We ran r²SCAN on Mn2Co2NiRhGa2 [P-4m2] and found that its calculated band gap is 0.00 eV.
When Na3Pu2TiS6 [C2/m] is calculated with HSE06, the calculated band gap is 1.42 eV.
When NbNi2Zn [P4/mmm] is calculated with r²SCAN, the calculated band gap is 0.00 eV.
When Sc2Ru3Al [P63/mmc] is calculated with r²SCAN, the calculated band gap is 0.00 eV.
We ran r²SCAN on Ca6AgGa [I4/mmm] and found that its calculated band gap is 0.00 eV.
When Rb2NpW3O12 [R-3m] is calculated with HSE06, the calculated band gap is 2.28 eV.
We ran HSE06 on LiAl(SO4)2 [C2/m] and found that its calculated band gap is 7.92 eV.
When Sr2ZnRhO5 [Cmc21] is calculated with HSE06, the calculated band gap is 1.46 eV.